Calculated properties

BaSrCd$_4$O$_6$ (#12); PET-OMat-S (machine-learned potential) (remark: without LO-TO splitting); highest optical phonon frequency at Γ: 436 cm^-1
Cu$_3$Ge (#139); HSE06; mean density of states in a window of roughly ±0.2 eV centred on E$_F$: 0.198 states/eV per atom; Fermi-surface average of v$_F$: 10.75 10⁵ m/s